According to RPBE on rescaled r2SCAN geometries, the Mo_Ru-C_i pair in elemental ruthenium [P63/mmc] (96-site supercell, 4.53 Å apart, sharing 1 host neighbour, C beside 6 Ru) (remark: not checked against measurements; may not be converged with the k-mesh) has a binding energy (positive for attraction) of 0.007 eV.
At the HSE06 level, interstitial Zn near the interface of amorphous HfO2 on amorphous InGaZn4O7 (7.1 Å into the amorphous InGaZn4O7 from interface 2, bonded to 4 O + 1 Zn at charge +2) (remark: one site in one model; shallow levels aren't counted) shows a stable charge q between the valence and conduction band edges of a-InGaZn4O7 of 2 e.